DFT results

| compound | case | functional | remark | energy of the transition state relative to the neutral site alone and H2 in the gas [eV] | energy of the final state relative to the neutral site alone and H2 in the gas [eV] |
|---|---|---|---|---|---|
| near-interface O vacancy in Al2SiO5/GaN(0001) | 2.4 Å into the amorphous Al2SiO5 from interface 1, the Ga face, (0001), of GaN against Al2SiO5, total charge 0, reaction: Si-Si + H2 → Si-H + H-Si | r2SCAN+rVV10 | one path at one site in one model; not checked against measurements | 1.54 | -0.93 |